| compound | symmetry | case | method | remark | result |
|---|---|---|---|---|---|
| PrInO3 | Pnma | Pr on In's site, in the growth that favours it most | r2SCAN with HSE06 band edges | - | defect formation energy at mid-gap 1.22 eV |
| ScCm(BO3)2 | R-3 | - | r2SCAN+SOC | - | magnetocrystalline anisotropy K 0.30 MJ/m³; MAE 0.21 meV per magnetic atom |
| ZnGeAs2(100) on a Si3Ge(110) [diamond structure (100)] substrate, fit 3 | - | - | r2SCAN+rVV10 with HSE06 band edges | not checked against measurements | band offset VBM(film) − VBM(substrate) 0.34 eV; band offset CBM(film) − CBM(substrate) 0.54 eV |
| La8Au2Zn | C2/m | 197Au Mössbauer spectrum | r²SCAN | - | Au quadrupole splitting 2.28 mm/s; zz component of the Au electric-field-gradient tensor in its principal axis system 20.9 ×10²¹ V/m²; EFG asymmetry parameter η at the Au site 0.41 |
| Zr2N2Se | P63/mmc | - | r2SCAN+SOC | The undoped crystal's own electrons and holes change the coefficient by 10 μV/K or more up to 10¹⁸ per cm³ at 600 K and up to 10¹⁹ at 900 K, and the second set's often at heavier doping and lower temperature too. Those values hang on the gap, and on giving electrons and holes the same relaxation time. r2SCAN usually makes a gap too narrow. HSE06 gives these bands a gap of 1.13 eV | undoped Seebeck coefficient at 600 K in the density-of-states scattering model -54 uV/K |
| Li2CrZrS4 | P2/m | - | r2SCAN+SOC | - | magnetocrystalline anisotropy K 0.020 MJ/m³; MAE 0.017 meV per magnetic atom; μ₀H_K 0.17 T |
| ordered AgHg0.5Zn0.5F3 | P21/c | - | r²SCAN | - | zz component of the Hg electric-field-gradient tensor in its principal axis system 2.44 ×10²¹ V/m²; EFG asymmetry parameter η at the Hg site 0.99; abs(CQ) for Hg 22.8 MHz; Hg NQR frequency ν_NQR (highest line) 13.1 MHz |
| MgRu6P4 | P-6m2 | - | r²SCAN | - | lowest principal unscreened plasma frequency 2.77 eV; lowest plasmon energy 22.75 eV; energy width ΔE of the hyperbolic window 0.00 eV |
| a-O66.67Hf16.67Si16.67 | - | Cr_Si defect, mean over sites | HSE | this method failed its lab check; a learned potential made the glass | defect U_eff, charge state +1 0.79 eV; defect U_eff, charge state 0 1.75 eV; defect U_eff, charge state -1 1.56 eV |
| CeAg2SnBr8 | P2/m | - | r2SCAN+rVV10 | - | Ce 4f PDOS per atom integrated over occupied states 1.1; cerium 4f band centre (filled states only, Fermi level at zero) -0.48 eV |
| Ba2HfS4(001) on a PbS(100) substrate | - | - | r2SCAN+rVV10 with HSE06 band edges | this method missed its lab check | band offset CBM(film) − CBM(substrate) 0.90 eV |
| 6H-ZnS | P63mc | electrons | HSE06+SOC | - | Seebeck coefficient S at T = 900 K and doping concentration 1e+18 cm⁻³ -434 uV/K; Seebeck coefficient S at T = 900 K and doping concentration 1e+19 cm⁻³ -242 uV/K |
| Fe84B16 metallic glass (at.%) | - | - | r²SCAN | a learned potential made the glass | Young's modulus of elasticity 141.633 GPa |
| CeAuI5 | C2/c | - | r2SCAN+rVV10 | - | zz component of the Au electric-field-gradient tensor in its principal axis system 29.9 ×10²¹ V/m²; EFG asymmetry parameter η at the Au site 0.44; abs(CQ) for Au 396 MHz; Au NQR frequency ν_NQR (highest line) 204 MHz |
| BaHgNiF6 | P-31c | - | r2SCAN+U | - | zz component of the Hg electric-field-gradient tensor in its principal axis system 11.5 ×10²¹ V/m²; EFG asymmetry parameter η at the Hg site 0.00 |
| Y3Pt2Ga7 | Cmmm | - | r²SCAN | - | zz component of the Pt electric-field-gradient tensor in its principal axis system -8.19 ×10²¹ V/m²; EFG asymmetry parameter η at the Pt site 0.27 |